Computed values

Crystal & Space group & System & Functional & Remark & Result & observed \\
\hline
rhombohedral LaMg$_{2}$Au$_{4}$Zn & R$\bar{3}$m, #166 & - & r2SCAN & - & EFG V$_{zz}$ (La) -0.48 ×10²¹ V/m²; abs(C$_{Q}$) for La 2.41 MHz & - \\
RbLiMoO4 & Cc & electrons & HSE06 + spin-orbit coupling & The electrons are so heavy that they may hop rather than move in bands, which the calculation assumes & largest ratio of power factor to scattering time at 300 K 9.7 ×10¹⁰ W/(m K² s); largest ratio of power factor to scattering time at 600 K 9.2 ×10¹⁰ W/(m K² s); largest ratio of power factor to scattering time at 900 K 8.0 ×10¹⁰ W/(m K² s) & - \\
rhombohedral BiSiSe$_{3}$ & R$\bar{3}$, #148 & I$_\text{Se}$ center & HSE06 & - & transition level (+1/-1) above E$_{v}$ 0.97 eV; transition level (+1/-1) below E$_{c}$ 0.33 eV & - \\
tetragonal PrBiCu$_{2}$O$_{2}$S$_{2}$ & P4mm, #99 & - & r2SCAN & 4f levels left out & theoretical SOC-corrected band gap 0.66 eV; theoretical direct band gap with SOC 0.67 eV & - \\
tin monosulfide (100) [Pnma] contacted by Zr$_{3}$Al$_{3}$C$_{5}$(0001) [P6$_{3}$/mmc] & - & - & r2SCAN+rVV10 with HSE06 band edges & this method failed a lab check: a barrier's change between two metals on one substrate & electron injection barrier 0.28 eV & - \\
2H-WTe2 & P63/mmc & interstitial H & HSE06 & - & donor level (+1/0) above E$_{v}$ 0.82 eV; donor level (+1/0) below E$_{c}$ 0.42 eV & - \\
orthorhombic Sc$_{2}$IrAuGa$_{4}$ & Amm2, #38 & - & r2SCAN & - & abs(C$_{Q}$) for Au 219 MHz; highest NQR transition frequency for Au 112 MHz & - \\
Ruddlesden-Popper Sr$_{2}$TiO$_{4}$ & I4/mmm, #139 & O$_\text{i}$ center, Δμ at the growth limit of lowest defect ΔH$_{f}$ & r2SCAN with HSE06 band edges & further charges may be stable & formation energy E$_{f}$ of the defect with charge +1 for a Fermi level at the top of the valence band 0.86 eV & - \\
antiperovskite Ca3SnO & Pm-3m & interstitial H & HSE06 & further charges may be stable & transition level (+1/-1) above E$_{v}$ 0.30 eV; transition level (+1/-1) below E$_{c}$ 0.07 eV & - \\
hexagonal ZnO & P6$_{3}$mc, #186 & negative charge carriers (e⁻) & HSE06 + spin-orbit coupling & - & thermopower at 600 K for a doping level of 1e+18 cm⁻³ -405 μV/K & - \\
trigonal ordered W$_{0.5}$Mo$_{0.5}$S$_{2}$ & P$\bar{3}$m1, #164 & - & r2SCAN+rVV10 and r2SCAN & - & hole polaron coupling constant (Froehlich alpha) 0.007; hole-polaron binding energy E$_{b}$ 0.34 meV; hole polaron effective mass 0.89 m_0 & - \\
MoPt6Ag & P4/mmm & - & r2SCAN & - & bulk modulus K 248 GPa & - \\
Fe2Ga & P-62m & - & r2SCAN + spin-orbit coupling & - & magnetocrystalline anisotropy K 0.069 MJ/m³; magnetocrystalline anisotropy (MCA) 0.0081 meV per magnetic atom; μ₀H_a 0.11 T; magnetic hardness parameter 0.18; theoretical (BH)_max 129 kJ/m³ & - \\
3C-SiC & - & P$_\text{Si}$ center & r2SCAN with HSE06 band edges & further charges may be stable & donor level (+1/0) above E$_{v}$ 2.19 eV & SiC (4H, P63mc): defect level below the conduction band = 54 meV (for P, donor, shallower of two levels) \\
Bi3SbSe6 & P21/m & - & r2SCAN + spin-orbit coupling & The undoped crystal's own electrons and holes change the coefficient by 10 μV/K or more up to 10¹⁸ per cm³ at 600 K and up to 10¹⁹ at 900 K, and the second set's often at heavier doping and lower temperature too. Those values, of which some even have their sign reversed, hang on the gap, and on giving electrons and holes the same relaxation time. r2SCAN usually makes a gap too narrow. HSE06 gives these bands a gap of 0.86 eV & electrical conductivity per relaxation time σ/τ of the undoped material at 300 K 9.9e-06 ×10¹⁸ per Ω m s & - \\
NaLi$_3$U$_2$S$_6$ & C2/m & - & r2SCAN & - & EFG V$_{zz}$ (Na) -0.21 ×10²¹ V/m²; EFG asymmetry (Na) 0.97; abs(C$_{Q}$) for Na 0.517 MHz; highest NQR transition frequency for Na 0.297 MHz & - \\